Calculated properties

When the AgCu6 (010) surface [Immm, orthorhombic] (film 8.7 angstroms in thickness) is calculated with vdW-DF-cx, the theoretical bandgap energy is 0.00 eV.

When the (10-10) surface of Pd6Cu2Ge [P-62m] (18.8 Å film) is calculated with HSE03 (remark: doubtful: it includes the strain energy of another functional's geometry), the specific surface energy is 1.26 J/m2.